Calculated properties

crystal & space group & case & theory & result \\
\hline
CoAg3C6As6 & P-31m, trigonal & - & PET-OMat-S (machine-learned potential) & lowest ω_opt(Γ) (< 0 if imaginary) -66.31 cm-1 \\
TiSnS2Se2 & Pm & at 4 GPa & rVV10 & lowest ω_opt(Γ) (< 0 if imaginary) 62.81 cm-1 \\
wolframite-type ScTaO4 & - & (010)-plane biaxial strain: +1.5%, cell clamped out of plane & r²SCAN & lowest ω_opt(Γ) (< 0 if imaginary) 109.7 cm-1 \\
RhO2F6 & P-1, triclinic & - & rVV10 & lowest ω_opt(Γ) (< 0 if imaginary) 62.65 cm-1 \\
GaAg3 & Pm-3m, cubic & - & PBEsol & lowest ω_opt(Γ) (< 0 if imaginary) 91.81 cm-1 \\
Al4PNSb2 & P-4m2 & - & HSE06 & lowest ω_opt(Γ) (< 0 if imaginary) 59.93 cm-1 \\
ordered AlP0.5Sb0.5 & Pmc21, orthorhombic & - & r²SCAN & lowest ω_opt(Γ) (< 0 if imaginary) 58.49 cm-1; average κ_L at room temperature 32.23 W/mK; Tr(κ_L)/3 at room temperature with zero isotopic mass variance 32.76 W/mK \\
VGeO4 & I-4, tetragonal & under uniaxial strain of -1% in the [001] direction & r²SCAN & lowest ω_opt(Γ) (< 0 if imaginary) 134.2 cm-1 \\